Simulation summary

Task: estimate the r2SCAN+rVV10 result for Bi4Sc5 (I4/m).
Answer: V_zz(Bi) -13.4 ×10²¹ V/m², bismuth electric field gradient (EFG) asymmetry parameter 0.49, unsigned quadrupole coupling constant (QCC) of Bi 136 MHz and highest Bi NQR frequency 22.3 MHz

Task: estimate the DFT-r2SCAN result for Mg2TiSnO6 (R3).
Answer: B/G 1.82, speed of longitudinal sound waves 8.07 km s⁻¹, transverse wave speed c_T 4.54 km s⁻¹, average sound speed v_avg 5.05 km s⁻¹, Debye temp. 684 K and minimum phonon thermal conductivity 2.0 W/(m·K)

Q: What does DFT-HSE06 give for YAl2B28 (P1)?
A: The computed band gap E_g is 0.40 eV.

Q: What does DFT-r2SCAN give for SnY6P2Se3 (C2/m)?
A: The G is 48.5 GPa, the modulus of elasticity is 120 GPa, the Poisson's ratio ν is 0.24, the ρ_calc is 5.31 g/cm³, the bulk modulus is 76.1 GPa and the A_U is 0.71.

Q: What does DFT-HSE06 give for Yb2Co3O8 (C2)?
A: The largest unsigned sphere-projected magnetic moment among ytterbium sites is 0.99 Bohr magnetons and the largest unsigned sphere-projected magnetic moment among cobalt sites is 0.94 Bohr magnetons.

Task: estimate the DFT-r2SCAN result for Pd4SnSi (Pnma).
Answer: maximum ρλ over the transport axes 26.5 ×10⁻¹⁶ Ω m²

Task: estimate the DFT-r2SCAN result for YTi2Ru3 (P4/mmm).
Answer: plasma frequency 4.96 eV, rms band velocity at the Fermi level 6.87 ×10⁵ m/s, product of electrical resistivity ρ and carrier mean free path λ 14.5 ×10⁻¹⁶ Ω m², smallest intraband plasma frequency 4.59 eV, plasma frequency along the direction where it is highest 5.13 eV and product of resistivity and electron mean free path along the most favourable axis 13.8 ×10⁻¹⁶ Ω m²

Task: estimate the DFT-r2SCAN result for Rh2Hf3C2 (I4/mmm).
Answer: CIE L* 74, a* coordinate in CIELAB color space 1, yellowness (b*) 7 and CIELAB chroma C* 7

Task: estimate the DFT-HSE06 result for SnPbCd2K4 (Amm2).
Answer: computed band gap E_g 0.25 eV

Q: What does DFT-r2SCAN give for Al8Co2Y (Pbam)?
A: The minimum Co–Al interatomic distance is 2.31 Å and the minimum Y–Al interatomic distance is 3.09 Å.

Task: estimate the DFT-r2SCAN result for CuAuAl2O4 (P-6m2).
Answer: formation energy from the elements -2.18 eV atom⁻¹

Q: What does DFT-r2SCAN give for ZrCu3Ge2 (C2/m)?
A: The Im ε_inter at ħω = 3 eV is 16 and the Im ε_inter at ħω = 5 eV is 10.